Computed values

Q: What does RPBE give for Cu_i migration along the (11-22) twin boundary of WC-structure TaN (remark: not checked against measurements; a path might leave an antisite behind)?
A: The excess migration barrier over bulk for the easiest direction is -3.33 eV and the migration barrier in the easiest direction minus the bulk's, plus the segregation energy is -10.59 eV.